Simulation summary

Task: estimate the HSE06 at r2SCAN's lattice result for a pair made of a N atom occupying an O lattice site and a F atom occupying an O lattice site in hexagonal La2O3 (space group P-3m1) (charge state -2, on 6-fold and 4-fold coordinated O sites, C1 symmetry).
Answer: mean distance from N to 2 La neighbours (for the defect's N, 70-site cell, one k-point) 2.280 Å and mean distance from F to 3 La neighbours (for the defect's F, 70-site cell, one k-point) 2.733 Å